Within PBE+D3(BJ), a two-dimensional crystal of monoclinic Mo2S2SeTe (No. 6) (number of layers: 1) is found to have a cleavage energy of 0.6 J/m².